Computed values

formula  space group  case  method  remark  result
gas-phase dissociative ionization e⁻ + ZnMe2(SMe2) → ZnMe(SMe2)⁺ + CH3 + 2 e⁻  -  -  PBE0-D3(BJ)//ωB97X-D3(BJ)  not checked against measurements  E_th (thermochemical, 0 K) 8.01 eV
elementary step CH3O* → HCHO* + H* at the Co/Si-terminated (100) surface of CoSi  -  -  RPBE//rev-vdW-DF2  not checked against measurements  energy change of the surface reaction, each species adsorbed on its own 0.66 eV
Si  -  vacancy next to H at an interstitial site, charge -1, C3v symmetry, local vibrational mode: the highest of 2, mainly a stretch of Si-H  DFT (r2SCAN)  the ground state's spin is unsure  ω_harm 2147 1/cm; harmonic wavenumber for a supercell of 64 lattice sites with single-k-point sampling 2088 1/cm; harmonic vibrational frequency of the deuterated defect (H → D) 1543 1/cm; harmonic frequency with one ²⁸Si atom 1.48 Å from the defect's H replaced by ³⁰Si 2145 1/cm
amorphous SiO2 film surface with an areal OH density of 4.1/nm²  -  reaction [C2H3O2]* + Zr(NMe2)4 → NMe2* + [C2H3O2]Zr(NMe2)3 (Zr(NMe2)4 = tetrakis(dimethylamido)zirconium) at a full inhibitor layer of acetic acid (bound by AcOH + OH* → C2H3O2* + H2O; 3.4 per nm²), less one molecule per cell,, cell footprint 1.45 nm², gas pressure set to 10 Pa  transition-state theory on HSE06-D3(BJ)//r²SCAN+rVV10  not checked against measurements; an unconfirmed saddle; one patch of a glass that a learned potential made; the slab has a lower form; with estimated vibrations  log10 of the net turnover frequency in s⁻¹ at 150 °C, neglecting competing reactions -0.1; log10 of the net turnover frequency in s⁻¹ at 250 °C, neglecting competing reactions -1.1; log10 of the net turnover frequency in s⁻¹ at 350 °C, neglecting competing reactions -1.7
β-Si3N4(0001) with 6.0 NH2 and 6.0 NH per nm²  -  N atom (in Cl2H2NSi; bonded to 2 H and Si; donating an H bond to N) of the adsorbed product of the step N-SiCl3* + NH3 → N-SiCl2(NH2)* + HCl (earlier: SiCl4 binds at N-H and loses Cl as HCl), coverage 0.67 per nm²  PBEsol ΔSCF on r²SCAN+rVV10 geometries  not checked against measurements; the product may have lower forms  N 1s chemical shift referenced to the nitrogen atom bonded to 3 H in the free NH3 molecule -2.91 eV
β-Ga2O3  C2/m  Zr on Ga's site, octahedral Ga site, charge +1, no free-carrier scattering, 1e20 defects/cm³  PBEsol (partly with r²SCAN force constants) + T-matrix and Boltzmann transport  the same calculation in r2SCAN missed its lab check on dopants that give free carriers  mean inverse phonon lifetime at 1.5 THz from the defect mass difference alone 0.052 ns⁻¹; mean inverse phonon lifetime at 2 THz from the defect mass difference alone 0.22 ns⁻¹; mean inverse phonon lifetime at 3 THz from the defect mass difference alone 1.6 ns⁻¹; mean inverse phonon lifetime at 4 THz from the defect mass difference alone 6.8 ns⁻¹; mean inverse phonon lifetime at 6 THz from the defect mass difference alone 3.8 ns⁻¹
wurtzite GaN  P63mc  Mg on Ga's site next to a vacancy of N, charge +1, spin 1/2, about Cs symmetry, nucleus: Ga with 4 N at 1.93 to 2.00 Å, 6.25 Å from the atom with the most spin  DD-PBE0 on HSE06 geometries  this charge is never the stable one; rough, as it's sensitive to the k-mesh; the isotropic part lacks core polarization  Fermi contact term for ⁶⁹Ga 26.0 MHz; anisotropic part (A∥ − a_iso)/2 of the ⁶⁹Ga hyperfine interaction 1.40 MHz
4H-SiC  P63mc  Zn on C's site, 4H polytype, hexagonal (h) C site, charge +1, 3 unpaired electrons, no free-carrier scattering, averaged over directions  r²SCAN + T-matrix and Boltzmann transport  this method missed its lab check on dopants that give free carriers; the defect's scattering is probably a little low; leaves out scattering by the defect's spin or reorientation  k_L (300 K, defect conc. 1e17 cm⁻³) 424 W m⁻¹ K⁻¹; lattice thermal conductivity κ_L (300 K, 1e18 defects/cm³) 397 W m⁻¹ K⁻¹; phonon contribution to the thermal conductivity at 300 K with 1 × 10¹⁹ defects per cm³ 316 W m⁻¹ K⁻¹; κ_L at 300 K with 1 × 10²⁰ defects/cm³ 170 W m⁻¹ K⁻¹
polar orthorhombic (Pca21) HfO2 with Y on 6.25% of the cation sites and compensating vacancies on 1.56% of the O sites  -  (001)-oriented film, ε = +3% (biaxial), one Hf30Y2O63 special quasirandom structure, monodomain, x1 along the long cell axis, x3 along P referenced to fluorite  r²SCAN+rVV10  not checked against measurements  piezoelectric coefficient e33 -2.55 C m⁻²; piezoelectric coefficient e31 -4.24 C m⁻²; piezoelectric coefficient e32 -2.30 C m⁻²; piezoelectric coefficient e15 -0.81 C m⁻²; piezoelectric coefficient e24 0.21 C m⁻²
dissociation of Al(CH3CH(CH2)CH3)2Br* into Al(CH3CH(CH2)CH3)2* and Br* on Al-terminated γ-TiAl(110)  -  -  r²SCAN+rVV10//rev-vdW-DF2  the same calculation in rev-vdW-DF2 missed its lab check; the slab's lower magnetic state isn't used  activation energy (E_a) relative to the adsorbed reactant state 0.16 eV; transition-state energy relative to the gas-phase reactant -1.52 eV
the (20-23)[1-210] symmetric tilt grain boundary in hcp Os  -  -  DFT (r2SCAN)  -  shortest Os–Os interatomic distance 2.35 angstrom
rutile TiO2 with 2 Ti replaced by Sc and 1 oxygen vacancy in a supercell of 8 formula units  -  most stable configuration found, (110)-oriented film, -2% in-plane biaxial strain, Imm2 symmetry, axes of the ideal rutile cell (a ≤ b), monodomain at 0 K and fixed strain  r²SCAN+rVV10 with PBEsol's Born charges and ε∞  this method missed its lab check; for one orientation of the dopants; undoped rutile TiO2 comes out much too soft  mean static dielectric constant ε_0 27.4; out-of-plane static κ 17.0; static dielectric tensor component ε_aa 25.2; zero-frequency dielectric constant for E ∥ b 25.2; static permittivity ε_c 31.8